Computed values

At the r2SCAN meta-GGA level, tetragonal YCeAsO₂ [I4mm, tetragonal] shows a band gap Eg neglecting spin-orbit coupling (r2SCAN) of 0.31 eV.

According to r2SCAN meta-GGA, tetragonal Zn₁₅Cu₄Mn [P4/mmm, tetragonal] has a μ0M of 0.14 T and a spin polarisation at the Fermi level of -12 %.

According to r2SCAN shifted to the HSE06 gap, rhombohedral Rh₃Fe₂CuS₈ [R3m, rhombohedral] has a refractive index in the long-wavelength limit of 4.08, an optical dielectric constant of 16.6, a RI at 589 nm of 3.64, a birefringence in the long-wavelength limit of 0.005, a birefringence (λ = 589 nm) of 0.875 and a direct optical absorption onset E_onset at 1 μm⁻¹ of 1.09 eV.

At the HSE06 hybrid DFT level, monoclinic EuCe₂K₃O₆ [C2/m, monoclinic] shows a calculated smallest direct gap of 0.13 eV.

According to r2SCAN meta-GGA, monoclinic SnGaZr₂ [P2₁/m, monoclinic] has an average Bader charge of Zr of 1.29 e, an average Bader charge of Ga of -1.26 e and an average Bader charge of Sn of -1.33 e.

At the r2SCAN+rVV10 level, rhombohedral ErKTe₂ [R3̄m, rhombohedral] shows a bulk elastic modulus of 33 GPa.

At the r2SCAN+rVV10 level, SrGa4Te7 [Pmn21] shows an electron effective mass of 0.46 m_e.

According to r2SCAN meta-GGA, rhombohedral PdLaO₃ [R3̄c, rhombohedral] has a Fermi-level DOS projected onto La 5d orbitals (per eV per La atom) of 0.043, a Fermi-level DOS projected onto La 4f orbitals (per eV per La atom) of 0.008, a Fermi-level DOS projected onto Pd 4d orbitals (per eV per Pd atom) of 0.81 and a Fermi-level DOS projected onto O 2p orbitals (per eV per O atom) of 0.17.

At the r2SCAN+rVV10 level, monoclinic ThBaK₂S₄ [P2/m, monoclinic] shows a potassium 3p occupation number per atom of 6.0, an occupied K 3p band center relative to the valence band maximum of -12.74 eV, a barium 5p occupation number per atom of 6.0, an occupied Ba 5p band center relative to the valence band maximum of -11.36 eV, a thorium 6d occupation number per atom of 2.2 and a thorium 5f occupation number per atom of 0.6.

At the r2SCAN meta-GGA level, IrPt4 [R-3m] shows a heat of formation of 0.03 eV/atom.

At the r2SCAN meta-GGA level, Ce4TiO4Te4 [C2/m] shows a calculated bandgap energy of 0.00 eV.

At the r2SCAN+rVV10 level, tetragonal Al₅CuTe₈ [P4̄2m, tetragonal] shows an in-plane (ab) hole effective mass of 0.60 m_e and a c-axis hole mass mh,c of 21 m_e.